Simulation summary

With derived from r2SCAN and from AFQMC on cohesion (with the RPA's size correction), we obtain for TlSbTe2 in R-3m a cohesive energy per volume by AFQMC of 0.0795 eV/Å³. Calculations on Li2SrSiTe4 in I-42m with derived from r2SCAN and from AFQMC on cohesion (with the RPA's size correction) yield a cohesive energy per volume by AFQMC of 0.112 eV/Å³. With derived from r2SCAN and from AFQMC on cohesion (with the RPA's size correction), we obtain for orthorhombic beryllium silicon nitride a cohesive energy per volume by AFQMC of 0.710 eV/Å³. Calculations on Li$_{2}$SiO$_{3}$ (dilithium metasilicate) in Cmc2$_{1}$, no. 36 with derived from r2SCAN and from AFQMC on cohesion (with the RPA's size correction) yield a cohesive energy per volume by AFQMC of 0.564 eV/Å³.